CrFe5Al4 (P4/mmm, no. 123) / r²SCAN / ρ_calc: 5.95 g/cc
BaMoF7 (P2_1/m, no. 11) / r²SCAN+U / ρ_calc: 4.71 g/cc
V3InSb5 (P6/mmm, no. 191) / r²SCAN+rVV10 (remark: elastically unstable) / ρ_calc: 6.68 g/cc
Zn3In (Cmcm, no. 63) / r²SCAN / ρ_calc: 7.32 g/cc
K3Pd2O4 (Cmcm, no. 63) / r²SCAN / ρ_calc: 4.12 g/cc
RuOF2 (Pca2_1, no. 29) / r²SCAN+rVV10 (remark: elastically unstable) / ρ_calc: 5.73 g/cc
NaCl3 (Pnma, no. 62) / r²SCAN / ρ_calc: 2.25 g/cc
Y5AlSn2 (I4/mcm, no. 140) / r²SCAN / ρ_calc: 5.17 g/cc
Ba2PtAg3In4 (P-4m2, no. 115) / r²SCAN / ρ_calc: 7.86 g/cc
ferberite (FeWO4) / r²SCAN+U / ρ_calc: 7.46 g/cc [expt.: density = 7.51 g/cm³ (ferberite, 298 K)]
Bi2O3 (P63mc) / r²SCAN / ρ_calc: 10.1 g/cc [expt.: Bi2O3 (α (bismite), P21/c): density = 9.371 g/cm³ (298 K, X-ray density)]
C5H9N2O8Tb (C222_1, no. 20) / r²SCAN+rVV10 / ρ_calc: 2.48 g/cc
CsPbPSe4 (Pnma, no. 62) / r²SCAN+rVV10 (remark: elastically unstable) / ρ_calc: 5.24 g/cc [expt.: density = 5.226 g/cm³ (orthorhombic, calculated from the cell, X-ray)]
Ir2Ge3 (R-3c, no. 167) / r²SCAN / ρ_calc: 11.1 g/cc
Ba4FeIr2O10 (Cmc21) / r²SCAN+U / ρ_calc: 7.53 g/cc
PtN2S2 (C2/m, no. 12) / r²SCAN+rVV10 (remark: elastically unstable) / ρ_calc: 4.81 g/cc